{"compound": "K6GaBAs4", "space_group": "C2", "method": "PBEsol", "electron band mass [m_0]": 0.33}
{"compound": "La2ZnPtO6", "space_group": "R-3", "method": "vdW-DF-cx", "electron band mass [m_0]": 1.50}
{"compound": "Lu2ScAlO6", "space_group": "C2/m", "system": "uniaxial strain ∥ [010]: -1.5%", "method": "r2SCAN", "electron band mass [m_0]": 0.64}
{"compound": "LiTcO4 (lithium pertechnetate)", "space_group": "Cmcm", "method": "PBEsol", "electron band mass [m_0]": 2.06}